{"formula": "zinc-blende Si0.5Ge0.5", "case": "Rh incorporated on the Si sublattice (Rh_{Si}), alloy with ordered site occupancy, spin-only moment 0 μ_B at charge state +1, 1 μ_B at charge state 0", "xc": "r2SCAN", "remark": "the same atoms are lower as another defect", "mass-weighted lattice relaxation ΔQ between the +1 and 0 charge states [amu^½ Å]": 2.43, "maximum atomic displacement between charge states +1 and 0 [angstrom]": 0.11}
{"formula": "clean W(110)", "case": "Mo atom (in F5Mo; bonded to 5 F, and to 2 W of the surface) of the adsorbed product of the step MoF6 → MoF5* + F*, coverage 0.88 × 10¹⁴ cm⁻²", "xc": "RPBE ΔSCF on r2SCAN+rVV10 geometries", "remark": "its lab check passed, but had no case like this; its calibration, in a metal, may not carry over; the product may have lower forms; about the mean of a spin-split line; less sure for a transition metal in a compound", "Mo 3d5/2 BE (vs. E_F, one-point calibration to experiment) [eV]": 228.75}
{"formula": "low-density a-InGaZnO4 model with ρ = 5.24 g·cm⁻³", "case": "O atom (bonded to 1 In, 1 Ga and 2 Zn; 3.95 Å from the defect) at an O vacancy holding one H (charge -1; as H on metal; the missing O was bonded to 1 Ga and 2 Zn; nearest metals Zn at 1.3 Å, Zn at 1.6 Å, Ga at 1.7 Å, In at 3.1 Å and Zn at 3.5 Å)", "xc": "LAK on r2SCAN geometries", "remark": "such values missed their lab check; a learned potential made the glass; metals trap two of the electrons, and in HSE06 such forms are almost never as stable as charge +1", "C_Q(¹⁷O) [MHz]": -3.58}
{"formula": "amorphous Al2O3 with 7.2 F per nm²", "case": "tricarbonyl(trimethylenemethane)ruthenium adsorbed, 1.11 nm² cell", "xc": "r2SCAN+rVV10", "remark": "one patch of a glass that a learned potential made; the slab has a lower form", "nearest-neighbor distance from the molecule's O to surface Al [angstrom]": 2.02, "net Bader charge of the adsorbed molecule [e]": 0.02}
{"formula": "SiH3(OH) on hydroxylated α-cristobalite SiO2(101) with 4.9 Q3 silanols per nm²", "case": "coverage 0.61 × 10¹⁴ cm⁻², molecular state", "xc": "rev-vdW-DF2//r2SCAN+rVV10", "remark": "the same calculation in r2SCAN+rVV10 missed its lab check", "electronic adsorption energy ΔE_ads, exothermic negative [eV]": -0.69}
{"formula": "H-transfer step from adsorbed CHCHCCH to the Ru(10-11) surface, CHCHCCH* → CHCCHC* + H*", "xc": "RPBE//rev-vdW-DF2", "remark": "not checked against measurements", "reaction energy relative to isolated adsorbed species, without coadsorbate interactions [eV]": -0.31}
{"formula": "Cl* + H2* → HCl* + H* on PtSi(011) (Si termination, cell axes b < a < c)", "xc": "harmonic transition-state theory on optB88-vdW//rev-vdW-DF2", "remark": "the same calculation in rev-vdW-DF2 missed its lab check on barriers", "log10 of the forward rate constant in site⁻¹ s⁻¹ at 200 °C and unit coverages": -2.7, "log10 of the forward rate constant in site⁻¹ s⁻¹ at 300 °C and unit coverages": -0.6, "log10 of the forward rate constant in site⁻¹ s⁻¹ at 400 °C and unit coverages": 0.9, "log10 of the backward rate constant in site⁻¹ s⁻¹ at 300 °C and unit coverages": 7.8}
{"formula": "gas-phase dissociative electron attachment e⁻ + BCl2(dmp) → BCl(dmp) + Cl⁻", "case": "dmp: 3-dimethylaminopropyl", "xc": "ωB97M-V//ωB97X-D3(BJ)", "remark": "not checked against measurements", "E_th (thermochemical, 0 K) [eV]": 1.60}
{"formula": "third transition state in the aqueous cleavage of the Hf-O bond of Hf(OH)3-OZr(OH)3 (a cluster model of doped or mixed HfO2) by H3PO4", "case": "3 further explicit waters, etchant at 1 mol/L, a path on which the metal first binds the new group; at this point: Hf-O forms", "xc": "B3LYP-D4/C-PCM", "length of the Hf–O bond to the leaving group [angstrom]": 2.151, "imaginary frequency magnitude [cm-1]": 85, "r(Hf–O, forming) [angstrom]": 2.960, "∠(forming bond, bond to LG) [deg]": 76}
{"formula": "the aqueous equilibrium [Fe(C3H2O4)(H2O)4]⁺ + C3H2O4²⁻ ⇌ [Fe(C3H2O4)2(H2O)2]⁻ + 2 H2O", "case": "ligand, in any protonation state: malonate", "xc": "LC-ωPBE-D3(BJ)/SMD//B3LYP-D4 with no outer waters", "remark": "the same calculation in ωB97M-V/SMD missed its lab check; the method's mean absolute error on like measurements is 8.8 log units", "log10 of the association constant at 25 °C": 19.7}
{"formula": "amorphous InGaO_x (In/Ga = 3/1)", "case": "O atom (neighbours Ga at 1.89 Å (which has 5 O), In at 2.16 Å (5 O), In at 2.22 Å (6 O), In at 2.25 Å (5 O); 3.89 Å from the defect) at an O vacancy (charge +2; the missing O was bonded to 1 In and 2 Ga; nearest metals Ga at 2.1 Å, In at 2.3 Å, Ga at 2.8 Å, In at 3.4 Å and Ga at 3.4 Å)", "xc": "LAK on r2SCAN geometries", "remark": "such values missed their lab check; a learned potential made the glass; includes a lasting rearrangement of the glass", "C_Q(¹⁷O) [MHz]": -2.13, "EFG asymmetry parameter η": 0.61}
{"formula": "pristine Mo(110) compared with an amorphous Si3N4 surface carrying 4.3 NH2 and 4.3 NH groups per nm²", "case": "initial uptake of bis(acetylacetonato)dioxomolybdenum with no inhibitor, under 10 Pa of precursor", "xc": "transition-state theory on rev-vdW-DF2//r2SCAN+rVV10 (no better than guessing on published processes)", "remark": "this method missed its lab check on sticking probabilities; first steps on ideal surfaces, not a film's selectivity; one patch of a glass that a learned potential made; the slab has a lower form; this approach missed its lab check on selectivity; uptake on Mo(110) may be too high; uptake on Si3N4 may be too low", "decadic logarithm of the uptake rate ratio r(Mo(110))/r(Si3N4) at 150 °C": 3.0, "decadic logarithm of the uptake rate ratio r(Mo(110))/r(Si3N4) at 250 °C": 3.8, "decadic logarithm of the uptake rate ratio r(Mo(110))/r(Si3N4) at 350 °C": 4.2}
{"formula": "reaction Si2H6* → 2 SiH3* on Si-terminated C54-TiSi2(111) precovered with 8.8 Si per nm²", "case": "surface cell area 1.36 nm²", "xc": "harmonic transition-state theory on rev-vdW-DF2", "remark": "this method missed its lab check on clean surfaces' barriers", "log10(k_1/s⁻¹), forward step, T = 200 °C": 2.7, "log10(k_1/s⁻¹), forward step, T = 300 °C": 4.3, "log10(k_1/s⁻¹), forward step, T = 400 °C": 5.5, "log10 of the backward rate constant in site⁻¹ s⁻¹ at 300 °C and unit coverages": -3.1, "log10 of the reaction probability per incident gas molecule at 300 °C": -7.9}
{"formula": "glassy Si4O5N2", "case": "one CO molecule, single-cell bottleneck in a ring containing 8 silicon, 3 nitrogen and 5 oxygen atoms, center-to-nearest-atom distance 1.92 Å in the pristine glass, closest approach 2.34 Å between C and O", "xc": "r2SCAN+rVV10", "remark": "not checked against measurements; a learned potential made the glass; for the intact gas, which may also react with the glass", "permeation barrier (highest point on the lowest-barrier path through the glass, relative to the free gas) [eV]": 0.98, "diffusion activation energy E_D (maximum along the most favourable pathway through the glass, measured from the most stable site) [eV]": 1.14, "ZPE correction to the permeation barrier [eV]": 0.05}
{"formula": "wurtzite ZnO(0001), hydroxylated at 5.6 bridging OH per nm², with Cl substituted for 1.8 OH per nm²", "case": "1.08 nm² surface cell", "xc": "HSE06//r2SCAN+rVV10", "remark": "a rebuilt layer, which a real surface needn't reach; the polar slab has an unscreened field", "VBM of the upper half of the slab vs. vacuum [eV]": -6.44, "conduction band minimum of the slab's upper half relative to vacuum [eV]": -3.51}
{"formula": "gaseous [AlBr3]2", "case": "name: aluminium tribromide dimer", "xc": "ωB97M-V without VV10//ωB97X-D3(BJ)", "μ [D]": 0.53}
{"formula": "B in place of one Ru atom 1.3 Å below the Al-terminated RuAl(100) surface", "case": "B relaxes off the site", "xc": "rev-vdW-DF2", "remark": "this method missed its lab check on pure metals", "substitutional impurity formation energy (μ_B set by gaseous BH3 minus 3/2 H2, μ_Ru by bulk solid Ru) [eV]": 1.38, "energy of the impurity at this site relative to the same kind of site 4.3 Å deep (negative means more stable here) [eV]": 0.25}
{"formula": "aqueous hydrolysis of the germanium model compound GeF3-GeH3 at the Ge-Ge bond", "case": "3 further explicit waters, in pure water, a second alternative to the lowest path found, associative path", "xc": "ωB97M-V/C-PCM//B3LYP-D4", "remark": "this method missed its lab check; rough, as a constrained structure stands in for a saddle; ωB97M-V's barriers for Ge and SiGe are far above those from measured etch rates", "Gibbs energy of activation at 25 °C taken as the largest increase from the reactants or any preceding minimum [kJ/mol]": 198.7}
{"formula": "free-standing monolayer SnSe (puckered)", "xc": "HSE06", "remark": "such values missed their lab check", "valence band edge position relative to vacuum [eV]": -4.77}
{"formula": "monoclinic hafnium oxide", "sg": "P2_1/c, No. 14", "case": "interstitial Ir (Ir_{i}), most favourable atomic arrangement for each defect charge", "xc": "HSE06", "remark": "not checked against measurements", "relaxation volume of the defect with charge +1, electron chemical potential at the VBM [Å3]": 11.3, "ΔV_rel (q = +1, E_F = E_C) [Å3]": 11.3, "slope of defect formation energy vs. (001) biaxial tensile strain, charge state +1, Fermi level at VBM [meV/%]": -253, "slope of defect formation energy vs. tensile strain, uniaxial stress along [100], charge +1, Fermi level at the valence band edge [meV/%]": -158}
{"formula": "tungsten trioxide", "sg": "P2_1/c, No. 14", "case": "P incorporated on the O sublattice (P_{O}), 4e Wyckoff site, 2 W neighbours, mean distance 1.97 Å", "xc": "HSE06", "remark": "this charge state isn't settled", "closest phosphorus–oxygen distance, charge state +3 [angstrom]": 1.66, "off-centre displacement of the P atom at charge +3 [angstrom]": 1.60, "closest phosphorus–oxygen distance, charge state +2 [angstrom]": 1.65, "off-centre displacement of the P atom at charge +2 [angstrom]": 1.62}
{"formula": "gas-phase reaction BPhCl2 → BCl2 + Ph", "xc": "ωB97M(2)//PBE0-D3(BJ)", "remark": "not checked against measurements", "BDE at 298 K [kJ/mol]": 507.3}
{"formula": "HfO⁺ formation from gaseous HfOF⁺ by neutral loss of F", "xc": "ωB97M-V//ωB97X-D3(BJ)", "remark": "not checked against measurements", "0 K dissociation energy [eV]": 5.95}
{"formula": "bcc Mo(110) / 7.5 N atoms per nm² / CsCl-type NiAl(110) junction", "case": "bottom layer named first, 9:6 surface-cell coincidence, residual strain ≤ 2.5%, close-packed rows at 16° to those of the preceding crystal", "xc": "PBEsol + Landauer transport", "remark": "the same calculation in r2SCAN missed its lab check on sharp joins of pure metals; an idealized interface; a lower structure may exist", "specific resistance [fΩ m²]": 1.49, "mean electron reflection probability for incidence from the lower Mo [%]": 63.9, "mean electron reflection probability, upper NiAl side [%]": 60.6, "Landauer conductance per unit cross-sectional area [×10¹⁵ S/m²]": 0.4172}
{"formula": "Pd5AlI2", "sg": "I4/mmm", "case": "r2SCAN structure", "xc": "r2SCAN + spin-orbit coupling + Boltzmann transport with a constant mean free path", "remark": "the same calculation in r2SCAN missed its lab check; without dispersion, so weakly bound layers or chains may lie too far apart; so anisotropic that a polycrystal's value can lie far from the mean", "ordinary R_H (B ∥ a, B → 0, 295 K) [×10⁻¹⁰ m³/C]": -1.49, "weak-field ordinary Hall constant at 295 K for a c-axis field (positive if hole-like) [×10⁻¹⁰ m³/C]": -5.07, "orientationally averaged weak-field ordinary Hall coefficient at 295 K [×10⁻¹⁰ m³/C]": -2.68}
{"formula": "polar orthorhombic (Pca21) ZrO2 with Sc on 6.25% of the cation sites and compensating vacancies on 1.56% of the O sites", "case": "(001) film at -1% biaxial strain, one quasi-random Zr30Sc2O63 cell, uniform polarization reversal with the polar and spacer layers swapping roles", "xc": "PBEsol", "remark": "the same calculation in r2SCAN+rVV10 missed its lab check; real films switch at far lower fields", "intrinsic coercive field from the maximum slope of the switching path, forward [MV/cm]": 8.0, "backward-switching intrinsic E_c, from the steepest gradient of the energy–polarization path [MV/cm]": 6.7}
{"formula": "wurtzite Al0.67Sc0.33N with Y on 8.33% of the cation sites", "case": "(0001) film at -1% biaxial strain, one quasi-random Al28Sc16Y4N48 cell", "xc": "r2SCAN+rVV10", "mean basal-plane Born effective charge of Al (⊥ c) [e]": 2.66, "mean Z*_zz of Al (z ∥ c) [e]": 2.73, "mean basal-plane Born effective charge of Sc (⊥ c) [e]": 3.02, "mean Z*_zz of Sc (z ∥ c) [e]": 3.25, "mean basal-plane Born effective charge of Y (⊥ c) [e]": 3.23, "mean Z*_zz of Y (z ∥ c) [e]": 3.35}
{"formula": "gas-phase dissociation BH(OtBu)⁺ → B(OtBu)⁺ (as loosely held pieces) + H", "xc": "ωB97M-V//ωB97X-D3(BJ)", "remark": "not checked against measurements", "0 K dissociation energy [eV]": 4.80}
{"formula": "rock salt AlN with Ca on 4.17% of the cation sites and O on 4.17% of the anion sites", "case": "stress-free, one quasi-random Al46Ca2N46O2 cell", "xc": "r2SCAN+rVV10", "CN_eff(N)": 5.9, "mean interatomic distance from N to its bonded neighbors [angstrom]": 2.028}
{"formula": "reaction SnH(NH2)2(g) + e⁻ → SnH(NH2)⁻(g) + NH2(g)", "xc": "B2GP-PLYP-D3(BJ)//ωB97X-D3(BJ)", "remark": "not checked against measurements", "E_th (thermochemical, 0 K) [eV]": 1.06}
{"formula": "vacant Hf site in amorphous Hf41Si11N48", "case": "averaged over sites", "xc": "RPBE on r2SCAN geometries", "remark": "not checked against measurements; a learned potential made the glass; sites were chosen for an easy hop of the host's atom", "E_form with bulk Hf as the reference [eV]": 2.23}
{"formula": "a regular Si-Si bond near the interface of Si4O5N2 on Si(001)", "case": "0.1 Å into the amorphous Si4O5N2 from interface 2, total charge 0, reaction: Si-Si + HF → Si-F + H-Si", "xc": "r2SCAN + harmonic transition-state theory", "remark": "one path at one site in one model; the reactants have a lower arrangement; only H's modes are counted; no tunnelling; not checked against measurements", "H/D KIE for the forward step at 125 °C": 3.8, "H/D KIE for the forward step at 400 °C": 2.4}